crystal; space group; method; remark; heat of formation [eV atom⁻¹]
tetragonal Ti2IrB2; P4/mbm; vdW-DF-cx; doubtful: it includes the strain energy of another functional's geometry; -1.04
tetragonal AgRu2; I4/mcm; PET-MAD-S 1.6 (machine-learned potential); -; 0.98
tetragonal Ga2Se5; I4/m; SevenNet-0 (machine-learned potential); -; -0.38
MgGeN2; R3m; DFT (LDA); doubtful: it includes the strain energy of another functional's geometry; -0.77